With DFT (LDA), we obtain for Pd3Hf (R-3m, #166) an electronic density of states near the Fermi level (within about 0.4 eV) of 0.211 states/eV per atom.
With MS-PBEl, we obtain for neutral Mg_{Ga} (site 2 of 2) in GaMg2 (P31m, #157) (cell size N_atoms = 54) (remark: doubtful: the cells may differ in a second way, such as a distortion that only some of them made, so their differences needn't come from the stated change) an electronic density of states near the Fermi level (within about 0.4 eV) of 0.341 states/eV per atom.
Calculations on neutral Ga_{P} (next to 3 B) in GaB3N2P2 (Cm, #8) (cell size N_atoms = 32) with r2SCAN+rVV10 yield an electronic density of states near the Fermi level (within about 0.4 eV) of 0.055 states/eV per atom.
With r2SCAN+SOC, we obtain for Hf2Cu3Ga (Fmmm) an electronic density of states near the Fermi level (within about 0.4 eV) of 0.644 states/eV per atom.
With hybrid DFT (HSE06), we obtain for S_{O} (site 2 of 2) in six-layer hexagonal RuBaO3 (1 in every 18 substituted) an electronic density of states near the Fermi level (within about 0.4 eV) of 0.363 states/eV per atom.
With DFT (LDA), we obtain for GaPdSc (Pnma, #62) an electronic density of states near the Fermi level (within about 0.4 eV) of 0.568 states/eV per atom.
With r2SCAN+rVV10, we obtain for Ni_{Cu} in CuTi2H2 (I4/mmm, #139) (1 in every 5 substituted) an electronic density of states near the Fermi level (within about 0.4 eV) of 0.710 states/eV per atom.
Calculations on Ir7Co3Fe2 (Cmmm, #65) with v2-sregTM yield an electronic density of states near the Fermi level (within about 0.4 eV) of 1.128 states/eV per atom, a spin polarisation near the Fermi level of -4.34 % and a highest spin magnetic moment among all atomic sites of 2.813 μB.
Calculations on Al12W (Im-3, #204) with DFT (LDA) yield an electronic density of states near the Fermi level (within about 0.4 eV) of 0.336 states/eV per atom.
Calculations on AlNb4B (P4/mcc, #124) with vdW-DF2 yield an electronic density of states near the Fermi level (within about 0.4 eV) of 0.591 states/eV per atom.
With vdW-DF2, we obtain for BiPdZr (Pmma, #51) an electronic density of states near the Fermi level (within about 0.4 eV) of 0.796 states/eV per atom.
With hybrid DFT (HSE06), we obtain for Fe2ZrSr3O9 (P-3m1, #164) an electronic density of states near the Fermi level (within about 0.4 eV) of 0.049 states/eV per atom, a spin polarisation near the Fermi level of 97.95 % and a highest spin magnetic moment among all atomic sites of 3.625 μB.
Calculations on neutral Va_{Al} (site 1 of 2) in AlWN2 (P3m1, #156) (cell size N_atoms = 32) with MS-PBEl yield an electronic density of states near the Fermi level (within about 0.4 eV) of 0.280 states/eV per atom.
With DFT (LDA), we obtain for neutral S_{i} in ScMgS2 (R-3m, #166) (cell size N_atoms = 28) an electronic density of states near the Fermi level (within about 0.4 eV) of 0.369 states/eV per atom.
With DFT (r2SCAN), we obtain for Cu_{Co} in AlCoSi (F-43m, #216) (1 in every 8 substituted) an electronic density of states near the Fermi level (within about 0.4 eV) of 0.573 states/eV per atom.
With DFT (r2SCAN), we obtain for neutral Va_{Y} (site 2 of 2) in Sn5InY8 (I-4, #82) (cell size N_atoms = 28) an electronic density of states near the Fermi level (within about 0.4 eV) of 0.581 states/eV per atom.